Simulation summary

r2SCAN+rVV10 gives a shorted capacitor of wurtzite Al0.67Sc0.33N (0001) between Ta-ended TaC(111) electrodes (8 cation planes thick, ordered alloy with zigzag chains of the rarer cation, rock-salt TaC strained to fit the film, abrupt single-domain model, planes counted from the interface that the polarization points away from) (remark: not checked against measurements) a LDOS at E<sub>F</sub> (cation plane 7) of 0.011 per eV per cation and a LDOS at E<sub>F</sub> (cation plane 8) of 0.028 per eV per cation.
r2SCAN+rVV10 gives a short-circuited W(110)/wurtzite AlN(0001)/W(110) capacitor (8 cation planes thick, bcc W strained to fit the film, abrupt single-domain model, planes counted from the interface that the polarization points away from) (remark: not checked against measurements) a LDOS at E<sub>F</sub> (cation plane 7) of 0.0038 per eV per cation and a LDOS at E<sub>F</sub> (cation plane 8) of 0.021 per eV per cation.
r2SCAN+rVV10 gives a ferroelectric Pca2_1 Hf<sub>0.5</sub>Zr<sub>0.5</sub>O<sub>2</sub>(001) film sandwiched between Ir(110) electrodes under short-circuit conditions (8 cation planes thick, ordered alloy, fcc Ir strained to fit the film, abrupt single-domain model, polarization counted from cubic fluorite, polarized from bottom to top, with one O vacancy in the outermost layer at the top interface, one per 79 Å², neutral cell, planes counted from the interface that the polarization points away from) (remark: not checked against measurements) a LDOS at E<sub>F</sub> (cation plane 7) of 0.0058 per eV per cation and a LDOS at E<sub>F</sub> (cation plane 8) of 0.11 per eV per cation.
r2SCAN+rVV10 gives a ferroelectric Pca2_1 Hf<sub>0.5</sub>Zr<sub>0.5</sub>O<sub>2</sub>(001) film sandwiched between Mo(110) electrodes under short-circuit conditions (8 cation planes thick, ordered alloy, bcc Mo strained to fit the film, abrupt single-domain model, polarization counted from cubic fluorite, with Al in place of all the outermost cations and 1/2 O removed for each outermost cation at its top interface, polarized away from the top interface, planes counted from the interface that the polarization points away from) (remark: not checked against measurements) a LDOS at E<sub>F</sub> (cation plane 7) of 0.0080 per eV per cation and a LDOS at E<sub>F</sub> (cation plane 8) of 0.19 per eV per cation.
r2SCAN+rVV10 gives a short-circuited thin-film capacitor of (001)-oriented P4mm BaTiO<sub>3</sub> contacted by the RuO<sub>2</sub> planes of two SrRuO<sub>3</sub>(001) electrodes (17 cation planes thick, ending in BaO, cubic perovskite SrRuO3 strained to fit the film, abrupt single-domain model, with La in place of all the outermost cations at its top interface, polarized away from the top interface, reached by spontaneous reversal from the opposite polarity, planes counted from the interface that the polarization points away from) (remark: not checked against measurements) a LDOS at E<sub>F</sub> (cation plane 7) of 2.5e-06 per eV per cation, a LDOS at E<sub>F</sub> (cation plane 8) of 7.4e-06 per eV per cation, a LDOS at E<sub>F</sub> (cation plane 9) of 2.2e-07 per eV per cation, a LDOS at E<sub>F</sub> (cation plane 10) of 2.1e-05 per eV per cation, a LDOS at E<sub>F</sub> (cation plane 11) of 1.7e-06 per eV per cation and a LDOS at E<sub>F</sub> (cation plane 12) of 0.00032 per eV per cation.
r2SCAN+rVV10 gives a shorted capacitor of polar (Pca21) Hf0.5Zr0.5O2 (001) between Ti-ended TiN(111) electrodes (8 cation planes thick, ordered alloy, rock-salt TiN strained to fit the film, abrupt single-domain model, polarization counted from cubic fluorite, polarized from bottom to top, with one O vacancy between cation planes 7 and 8 from the bottom, on a site that is threefold in the bulk, one per 79 Å², neutral cell, planes counted from the interface that the polarization points away from) (remark: not checked against measurements; the film became distorted at an interface) a LDOS at E<sub>F</sub> (cation plane 7) of 0.23 per eV per cation and a LDOS at E<sub>F</sub> (cation plane 8) of 0.43 per eV per cation.
r2SCAN+rVV10 predicts that a shorted capacitor of wurtzite ZnO (0001) between Rh(111) electrodes (8 cation planes thick, fcc Rh strained to fit the film, abrupt single-domain model, planes counted from the interface that the polarization points away from) (remark: not checked against measurements) has a LDOS at E<sub>F</sub> (cation plane 7) of 0.014 per eV per cation and a LDOS at E<sub>F</sub> (cation plane 8) of 0.066 per eV per cation.
r2SCAN+rVV10 gives a short-circuited Cu(111)/wurtzite Al<sub>0.75</sub>Sc<sub>0.25</sub>N(0001)/Cu(111) capacitor (single-domain ordered alloy film of 8 cation planes, less abundant cation in zigzag chains, atomically sharp contacts to fcc copper strained to the film, first plane at the interface P points away from) (remark: not checked against measurements) a LDOS at E<sub>F</sub> (cation plane 7) of 0.0076 per eV per cation and a LDOS at E<sub>F</sub> (cation plane 8) of 0.034 per eV per cation.
r2SCAN+rVV10 predicts that a tetragonal P4mm BaTiO<sub>3</sub>(001) slab between two TiN(001) contacts held at the same potential (16 cation planes thick, ending in TiO2 below and BaO above, rock-salt TiN strained to fit the film, abrupt single-domain model, polarized toward the top interface, planes counted from the interface that the polarization points away from) (remark: not checked against measurements; the electrode is strained by up to 6.1%) has a LDOS at E<sub>F</sub> (cation plane 7) of 0.064 per eV per cation, a LDOS at E<sub>F</sub> (cation plane 8) of 0.0011 per eV per cation, a LDOS at E<sub>F</sub> (cation plane 9) of 0.096 per eV per cation, a LDOS at E<sub>F</sub> (cation plane 10) of 0.0016 per eV per cation, a LDOS at E<sub>F</sub> (cation plane 11) of 0.15 per eV per cation and a LDOS at E<sub>F</sub> (cation plane 12) of 0.0024 per eV per cation.
r2SCAN+rVV10 predicts that the short-circuited NbN(111)/wz-Zn<sub>0.67</sub>Mg<sub>0.33</sub>O(0001)/NbN(111) heterostructure with each electrode terminated by its N plane (8 cation layers thick, ordered alloy with zigzag minority-cation chains, rocksalt NbN strained to match the film, abrupt interfaces, single domain, layers numbered from the interface the polarization points away from) (remark: not checked against measurements; an electrode reconstructed) has a LDOS at E<sub>F</sub> (cation plane 7) of 0.00061 per eV per cation and a LDOS at E<sub>F</sub> (cation plane 8) of 0.0096 per eV per cation.
r2SCAN+rVV10 gives a VN(110)/Pca2_1-Hf<sub>0.5</sub>Zr<sub>0.5</sub>O<sub>2</sub>(001)/VN(110) heterostructure under short-circuit boundary conditions (8 cation planes thick, ordered alloy, rock-salt VN strained to fit the film, single domain, polarization counted from cubic fluorite, planes counted from the interface that the polarization points away from) (remark: not checked against measurements; the electrode is strained by up to 6.4%; an electrode reconstructed; an interface reacted) a LDOS at E<sub>F</sub> (cation plane 7) of 0.0045 per eV per cation and a LDOS at E<sub>F</sub> (cation plane 8) of 0.059 per eV per cation.
r2SCAN+rVV10 gives (0001)-oriented wurtzite GaN between short-circuited (110)-oriented WSi<sub>2</sub> electrodes (8 cation planes thick, tetragonal WSi2 strained to fit the film, abrupt single-domain model, planes counted from the interface that the polarization points away from) (remark: not checked against measurements; the electrode is strained by up to 6.1%; an electrode reconstructed) a LDOS at E<sub>F</sub> (cation plane 7) of 0.017 per eV per cation and a LDOS at E<sub>F</sub> (cation plane 8) of 0.050 per eV per cation.